{"compound": "Co3In2", "space_group": "P-3m1", "method": "PBE", "remark": "not the ground state", "cell volume per atom [A^3/atom]": 16.1}